DFT results

r²SCAN run on MgGa2SiAs4 (I-42m) finished: net moment = 0.00 μB per atom
HSE06 run on CaZn7O8 (P3m1, trigonal) finished: net moment = 0.00 μB per atom
r²SCAN run on Sc5Ni2Ga5 (C2/m, monoclinic) finished: net moment = 0.00 μB per atom
r2SCAN+rVV10 run on Cs2TaI6 (Fm-3m, cubic) finished: net moment = 0.11 μB per atom
r²SCAN run on BaCa2Ti2O7 (I4/mmm, tetragonal) finished: net moment = 0.00 μB per atom
r2SCAN+U run on Sr16Mn7SnMo8O48 (P-1, triclinic) (remark: the magnetic order is undecided) finished: net moment = 0.04 μB per atom
r²SCAN run on LaRe2Si2 (Imma, orthorhombic) finished: net moment = 0.00 μB per atom
r²SCAN run on WSb2O6 (P-1, triclinic) finished: net moment = 0.00 μB per atom
r²SCAN run on trigonal rubidium hexafluorogermanate finished: net moment = 0.00 μB per atom
r²SCAN run on potassium ditellurite (C2/c, monoclinic) finished: net moment = 0.00 μB per atom
r2SCAN+rVV10 run on MgBe2Se3 (Cc, monoclinic) finished: net moment = 0.00 μB per atom
r²SCAN run on ZnBeO2 (I-42d, tetragonal) finished: net moment = 0.00 μB per atom
r²SCAN run on Bi7FeGa16S32 (I4, tetragonal) (remark: the magnetic order is undecided) finished: net moment = 0.09 μB per atom
HSE06 run on Ca5ZnO6 (C2/m) finished: net moment = 0.00 μB per atom
optB86b-vdW run on CsDyS2 (P6_3/mmc, hexagonal) (remark: 4f moments left out) finished: net moment = 0.00 μB per atom
r²SCAN run on α-niobium oxyphosphate finished: net moment = 0.00 μB per atom
PBEsol run on Nb15IrC8 (Cm, monoclinic) finished: net moment = 0.00 μB per atom
r2SCAN+U run on La4NiMnTi2O12 (P-1, triclinic) finished: net moment = 0.00 μB per atom
r2SCAN+rVV10 run on Pb5Te7 (C2/m, monoclinic) finished: net moment = 0.00 μB per atom
r2SCAN+rVV10 run on Ba3H5I (Cmcm, orthorhombic) finished: net moment = 0.00 μB per atom
r²SCAN run on magnesium orthosilicate (Cmc2_1, orthorhombic) finished: net moment = 0.00 μB per atom
HSE06 run on magnesium thiocyanate (C2/c, monoclinic) finished: net moment = 0.00 μB per atom
r2SCAN+rVV10 run on SrMgAg2 (P6_3/mmc, hexagonal) finished: net moment = 0.00 μB per atom
HSEsol run on Mg8Sn8Sb15O (C2, monoclinic) finished: net moment = 0.00 μB per atom
r²SCAN run on Co4Ir (I4/m, tetragonal) finished: net moment = 1.73 μB per atom
HSE06 run on barium hexagallate (P6_3mc, hexagonal) finished: net moment = 0.00 μB per atom
r²SCAN run on NbAu3 (Pmmn, orthorhombic) finished: net moment = 0.00 μB per atom
r2SCAN+rVV10 run on BaZn2Si2O7 (Cmcm, orthorhombic) finished: net moment = 0.00 μB per atom
r2SCAN+rVV10 run on Mg2Cd2Te3Se (P-4m2, tetragonal) finished: net moment = 0.00 μB per atom
r²SCAN run on Sc3CuAl3Si2 (P-62m, hexagonal) finished: net moment = 0.00 μB per atom
r2SCAN+U run on Ho8Cr7O28(SO4) (I222) (remark: 4f moments left out) finished: net moment = 0.17 μB per atom
r²SCAN run on Lu12Ta3TcO28 (C2) (remark: the magnetic order is undecided) finished: net moment = 0.05 μB per atom